Calculated properties

formula; space group; case; method; result; lab value
rock-salt titanium carbide; -; biaxially strained by -0.8% in the (001) plane; optB88-vdW; "density of states within about 0.2 eV of the Fermi energy 0.145 states/eV per atom; polarization-averaged intraband plasma energy 3.582 eV; intraband plasma frequency ωp (E ∥ ab) 3.585 eV; ħω_p,c 3.578 eV; directionally averaged resistivity–mean free path product 23.60 10⁻¹⁶ Ω m²; resistivity–mean free path product in the basal plane 23.77 10⁻¹⁶ Ω m²"; -
AuCu3-type YIn3; Pm-3m, #221; at 6 GPa; PBE; density of states within about 0.2 eV of the Fermi energy 0.443 states/eV per atom; -
Nb4Al2CN; P-3m1; -; PBE; density of states within about 0.2 eV of the Fermi energy 0.412 states/eV per atom; -
tetragonal cesium superoxide; -; -; revPBE; "density of states within about 0.2 eV of the Fermi energy 2.401 states/eV per atom; average band velocity magnitude at EF 0.723 10⁵ m/s"; -
AlCu; P4/nmm; on the lattice of TiCu; PBE; "density of states within about 0.2 eV of the Fermi energy 0.311 states/eV per atom; average band velocity magnitude at EF 8.179 10⁵ m/s"; -
C54-titanium disilicide; -; -; WC; density of states within about 0.2 eV of the Fermi energy 0.363 states/eV per atom; -
La3ScN; Pm-3m, #221; -; r2SCAN; density of states within about 0.2 eV of the Fermi energy 1.029 states/eV per atom; -
rock-salt scandium phosphide; -; at 4 GPa; PW91; density of states within about 0.2 eV of the Fermi energy 0.128 states/eV per atom; -
copper dialuminide; P4/mmm, #123; -; WC; density of states within about 0.2 eV of the Fermi energy 0.296 states/eV per atom; -
WRhCo2; P4/mmm, #123; cell parameters taken from TaRhCo2; PBEsol; "density of states within about 0.2 eV of the Fermi energy 0.658 states/eV per atom; average band velocity magnitude at EF 2.862 10⁵ m/s; spin polarisation in the vicinity of the Fermi level -10.62 %; maximum local spin moment 0.392 μB"; -
ZrRuNb2N4; P-6m2, #187; -; rev-vdW-DF2; density of states within about 0.2 eV of the Fermi energy 0.467 states/eV per atom; -
bcc vanadium; -; at 4 GPa; r2SCAN; "density of states within about 0.2 eV of the Fermi energy 1.627 states/eV per atom; average band velocity magnitude at EF 4.233 10⁵ m/s; polarization-averaged intraband plasma energy 8.374 eV; directionally averaged resistivity–mean free path product 3.469 10⁻¹⁶ Ω m²"; V (Im-3m) at ambient pressure: plasma energy = 5.2 eV